- β-Si3N4(0001) (NH2: 6.0 nm⁻², NH: 6.0 nm⁻²), band of the bend of CH bonded to two C and Ru (mixed with the C-C stretch of CH bonded to two C and Ru; the highest in wavenumber of 4 such; one mode per cell) at the reacting site after the step N-H* + Ru(EtCp)(dmpd) → N-Ru(EtCp)* + Hdmpd (dmpd = 2,4-dimethylpentadienyl), slab model with a cell area of 1.5 nm²: PBEsol (remark: not checked against measurements; the product may have lower forms; rough, from few k-points) IR band intensity per simulation cell (sum over both field directions parallel to the surface) 0.3 km/mol
- α-quartz SiO2(0001) with 9.7 geminal silanols per nm², band of the bend of OH bonded to Si (mixed with the antisymmetric Si-O stretch of OH bonded to Si; 6 modes per cell) at the reacting site before the step O-H* + HfCl4 → O-HfCl3* + HCl, 1.4 nm² cell: r²SCAN+rVV10 (remark: not checked against measurements) IR band intensity per simulation cell (electric field along the surface normal) 32 km/mol
- OH/Si(111) at 1 ML coverage (one OH atop each surface Si), band of the Si-O stretch of OH bonded to Si (the higher in wavenumber of 2 such; one mode per cell) at the reacting site before the step O-H* + HfCl4 → O-HfCl3* + HCl, slab model with a cell area of 1.2 nm²: PBEsol (remark: not checked against measurements; an idealized termination) IR band intensity per simulation cell (electric field along the surface normal) 300 km/mol
- α-Al2O3(0001) surface without adsorbates, band of the Al-F stretch of F bonded to Al (one mode per cell) at the reacting site after the step MoF6 → MoF5* + F*, slab model with a cell area of 1.4 nm²: r²SCAN+rVV10 (remark: not checked against measurements; the product may have lower forms) IR band intensity per simulation cell (electric field along the surface normal) 92 km/mol